DFT results

RPBE//rev-vdW-DF2 gives COOH* -> CO2* + H* on δ-Ni2Si(100) with Ni termination, in the b < a < c setting a forward activation barrier from the adsorbed reactant of 1.18 eV.
rev-vdW-DF2 predicts that the loss of one H atom from adsorbed CH2CNHCH to the Ru(0001) surface, leaving CH2CNHC* and H* (remark: this method missed its lab check) has a forward activation barrier from the adsorbed reactant of 0.46 eV.
rev-vdW-DF2 gives the reaction CH3NH* → CH3N* + H* on Si-terminated hexagonal MoSi2(10-11) (remark: this method missed its lab check) a forward activation barrier from the adsorbed reactant of 1.21 eV.
optB88-vdW//rev-vdW-DF2 predicts that the loss of one Br atom from adsorbed SiBr2 to the Mo(111) surface, leaving SiBr* and Br* (remark: the same calculation in rev-vdW-DF2 missed its lab check; a reactant or product has no intact minimum; further bonds break past the saddle) has a forward activation barrier from the adsorbed reactant of 0.03 eV and an energy of the activated complex relative to the reactant in the gas phase of -3.67 eV.